{"compound": "amorphous form of InGaZnO₄", "system": "In atom (with a share of the trapped electrons; neighbours O at 2.04, 2.12, 2.16, 2.29 and 2.52 Å; nearest metal In at 2.85 Å; 4.98 Å from the defect) at interstitial H (charge -1; as a hydroxyl; nearest metals Ga at 2.7 Å, In at 2.8 Å, In at 2.8 Å, Zn at 2.9 Å and In at 2.9 Å)", "method": "LAK ΔSCF on r²SCAN geometries", "remark": "not checked against measurements; a learned potential made the glass; it may ionize in a larger cell; metals trap two of the electrons, and in HSE06 such forms are almost never as stable as charge +1; without the cell's charged background, about 0.2 eV higher per unit of positive charge", "In 3d core-level shift (CLS) from the mean In binding energy in the pristine film [eV]": -0.76}